Crystal, Space group, Theory, Result
CsY2AsTe2, P-3m1, "the study of doping limits (r2SCAN+rVV10, against HSE06's band edges)", EF − EV at the p-type doping limit -0.10 eV; depth of the n-type pinning level below the bottom of the conduction band -1.08 eV
BaIn₂Te₄, "Cccm, no. 66", "the study of doping limits (r2SCAN+rVV10, against HSE06's band edges)", EF − EV at the p-type doping limit 0.32 eV; depth of the n-type pinning level below the bottom of the conduction band -0.40 eV
Ag₂Au₄In₃Ga₃O₁₂, "C2/m, no. 12", "the study of doping limits (r2SCAN, against HSE06's band edges)", EF − EV at the p-type doping limit -0.86 eV
Li₂MgSiTe₂Se₂, "Pc, no. 7", "the study of doping limits (r2SCAN, against HSE06's band edges)", "EF − EV at the p-type doping limit 0.78 eV; depth of the n-type pinning level below the bottom of the conduction band 1.31 eV; min(n-type doping limit below CBM, p-type doping limit above VBM) 0.78 eV"
HoWO4Br, P-1, "the study of doping limits (r2SCAN, against HSE06's band edges)", EF − EV at the p-type doping limit 0.32 eV
ordered Rb₀.₅K₀.₅Sn, "I4₁/acd, no. 142", "the study of doping limits (r2SCAN+rVV10, against HSE06's band edges)", EF − EV at the p-type doping limit -0.57 eV; depth of the n-type pinning level below the bottom of the conduction band -0.40 eV
Ca3PbO4, I4/mmm, "the study of doping limits (r2SCAN, against HSE06's band edges)", EF − EV at the p-type doping limit -1.25 eV; depth of the n-type pinning level below the bottom of the conduction band 2.36 eV
Mg3Be2Mo2N6, P-3m1, "the study of doping limits (r2SCAN, against HSE06's band edges)", EF − EV at the p-type doping limit -2.10 eV; depth of the n-type pinning level below the bottom of the conduction band -0.22 eV
BaGa₄Se₇, "Pmn2₁, no. 31", "the study of doping limits (r2SCAN+rVV10, against HSE06's band edges)", EF − EV at the p-type doping limit -0.07 eV; depth of the n-type pinning level below the bottom of the conduction band 0.75 eV; larger of the n-type and p-type doping limits 0.75 eV
Cs₆MgGe₈, "Pa3̄, no. 205", "the study of doping limits (r2SCAN, against HSE06's band edges)", "EF − EV at the p-type doping limit 0.91 eV; depth of the n-type pinning level below the bottom of the conduction band 0.12 eV; min(n-type doping limit below CBM, p-type doping limit above VBM) 0.12 eV"
Lu₂Te₃, "R3̄m, no. 166", "the study of doping limits (r2SCAN+rVV10, against HSE06's band edges)", EF − EV at the p-type doping limit 0.21 eV; depth of the n-type pinning level below the bottom of the conduction band -0.27 eV
LiZn6AlO8, Pmn21, "the study of doping limits (r2SCAN+rVV10, against HSE06's band edges)", EF − EV at the p-type doping limit 1.00 eV; depth of the n-type pinning level below the bottom of the conduction band -0.39 eV
CsAlTe₂, "C2/c, no. 15", "the study of doping limits (r2SCAN, against HSE06's band edges)", EF − EV at the p-type doping limit -0.41 eV; depth of the n-type pinning level below the bottom of the conduction band 0.43 eV
kesterite Ag₂ZnGeS₄, -, "the study of doping limits (r2SCAN, against HSE06's band edges)", EF − EV at the p-type doping limit 0.20 eV; depth of the n-type pinning level below the bottom of the conduction band 0.58 eV; larger of the n-type and p-type doping limits 0.58 eV
SiS₂, "C2/c, no. 15", "the study of doping limits (r2SCAN+rVV10, against HSE06's band edges)", EF − EV at the p-type doping limit -0.56 eV; depth of the n-type pinning level below the bottom of the conduction band -0.89 eV; larger of the n-type and p-type doping limits -0.56 eV
AgTaWO₆, "R3, no. 146", "the study of doping limits (r2SCAN, against HSE06's band edges)", EF − EV at the p-type doping limit 1.61 eV
KLiGe₄Si₂P₆, "Pm, no. 6", "the study of doping limits (r2SCAN, against HSE06's band edges)", "EF − EV at the p-type doping limit 1.06 eV; depth of the n-type pinning level below the bottom of the conduction band 0.95 eV; min(n-type doping limit below CBM, p-type doping limit above VBM) 0.95 eV"
Sr₃SnSeS₃, "R3m, no. 160", "the study of doping limits (r2SCAN, against HSE06's band edges)", EF − EV at the p-type doping limit -0.90 eV; depth of the n-type pinning level below the bottom of the conduction band 0.92 eV
Li₄MgGe₂Se₇, "Cc, no. 9", "the study of doping limits (r2SCAN+rVV10, against HSE06's band edges)", "EF − EV at the p-type doping limit 0.81 eV; depth of the n-type pinning level below the bottom of the conduction band 1.38 eV; min(n-type doping limit below CBM, p-type doping limit above VBM) 0.81 eV"
Tm₃CuGeS₇, "P6₃, no. 173", "the study of doping limits (r2SCAN, against HSE06's band edges)", "EF − EV at the p-type doping limit 0.53 eV; depth of the n-type pinning level below the bottom of the conduction band 1.09 eV; min(n-type doping limit below CBM, p-type doping limit above VBM) 0.53 eV"
Mg₃Ga₄Al₂Te₁₂, "P1, no. 1", "the study of doping limits (r2SCAN, against HSE06's band edges)", "EF − EV at the p-type doping limit 0.97 eV; depth of the n-type pinning level below the bottom of the conduction band 0.70 eV; min(n-type doping limit below CBM, p-type doping limit above VBM) 0.70 eV"
Sr3BSbN2, Pm-3m, "the study of doping limits (r2SCAN+rVV10, against HSE06's band edges)", EF − EV at the p-type doping limit 0.21 eV; depth of the n-type pinning level below the bottom of the conduction band -0.29 eV
LaRhSe₃, "Pnma, no. 62", "the study of doping limits (r2SCAN+rVV10, against HSE06's band edges)", EF − EV at the p-type doping limit -1.13 eV; depth of the n-type pinning level below the bottom of the conduction band 0.02 eV
C₄H₂B₃N₃, "R3m, no. 160", "the study of doping limits (r2SCAN+rVV10, against HSE06's band edges)", EF − EV at the p-type doping limit -1.43 eV; depth of the n-type pinning level below the bottom of the conduction band 0.27 eV